DFT results

RPBE against the same mixture relaxed again gives Sc6Al2N (Fm-3m) (compare: mixture) an E_RPBE(compound) − E_RPBE(competing-phase mixture) of 36 meV atom⁻¹.
RPBE against the same mixture relaxed again gives TaRu4Al3 (Im-3m) (compare: mixture) an E_RPBE(compound) − E_RPBE(competing-phase mixture) of 23 meV atom⁻¹.